Simulation summary

| Compound | Symmetry | Case | Theory | Remark | Result |
|---|---|---|---|---|---|
| Ti3SiO8 | Cm | V substituting for Ti (5-fold site), 1 in 9 | r2SCAN+D3(BJ)-ATM | doubtful: the result may have an error that comes from the set-up or the analysis | maximum local spin moment 0.674 Bohr magnetons |
| YNiCu | Pmma | - | MACE-MPA-0 (machine-learned potential) | - | B0 85 GPa |